Formula, Symmetry, Functional, Energy of formation [eV per atom], lab value
KGa2H2Te, Cm, r2SCAN meta-GGA, -0.4, -
gamma-manganese dioxide, C2/m, HSE06 hybrid DFT, -1.6, MnO2 (phase not stated): formation enthalpy = -520.1 kJ/mol (298 K)
triclinic Ta3Sb5O16, P1, r2SCAN meta-GGA, -2.2, -
tetragonal Cu2BeCl4, I-42m, r2SCAN meta-GGA, -1.0, -
α-sodium metavanadate, -, r²SCAN+rVV10, -2.5, formation enthalpy = -1145.8 kJ/mol (298 K)
monoclinic Li2TiWO6, Pc, r2SCAN meta-GGA, -2.7, -
tetragonal CuGa5Se8, P-42m, r2SCAN meta-GGA, -0.7, -
tetragonal K2SrZnBi2, I-4m2, HSE06 hybrid DFT, -0.4, -
cubic Sr2PtAs, Fm-3m, r2SCAN meta-GGA, -0.9, -
hexagonal SrPd3Be2, P6/mmm, r2SCAN meta-GGA, -0.6, -
monoclinic niobium oxyphosphate, C2/c, r2SCAN meta-GGA, -2.7, -
tetragonal TlBa4S5, I4/m, r2SCAN meta-GGA, -1.9, -
orthorhombic BaGe4Si2, Cmcm, r²SCAN+rVV10, -0.2, -
monoclinic LiBeBN2, Pc, r2SCAN meta-GGA, -1.1, -
tetragonal ordered Cs0.5Li0.5Br, P4/nmm, r2SCAN meta-GGA, -1.9, -
NaSbS2, Cc, r²SCAN+rVV10, -0.8, -
monoclinic Cs2SrGeO4, P2_1/m, r2SCAN meta-GGA, -2.2, -
RbIF2, R-3m, r²SCAN+rVV10, -2.0, -
hexagonal SrRhHgH, P-6m2, DFT (PBEsol), -0.4, -
hexagonal YHI2, P6_3/mmc, r²SCAN+D4, -1.4, -
monoclinic LiSi2P3, Cc, r²SCAN+rVV10, -0.4, -
tetragonal KLi2Ru2P2, I4/mmm, r²SCAN+rVV10, -0.6, -
orthorhombic YGaGeO5, Pbam, r2SCAN meta-GGA, -2.6, -
Mg2RhP, Fm-3m, r2SCAN meta-GGA, -0.3, -